| Formula | Theory | Remark | Result |
|---|---|---|---|
| Re diffusion along the Σ5 (310)[001] symmetric tilt grain boundary in bcc Mo | DFT (PBEsol) | the same calculation in r2SCAN missed its lab check | energy barrier for Re interstitial or interstitialcy migration along [001] 0.77 eV; energy barrier for Re interstitial or interstitialcy migration along [1-30] 0.90 eV |
| Re diffusion along the Σ5 (310)[001] symmetric tilt grain boundary in fcc Ir | RPBE | the same calculation in r2SCAN missed its lab check; may depend on the cell's width | energy barrier for Re interstitial or interstitialcy migration along [1-30] 0.87 eV |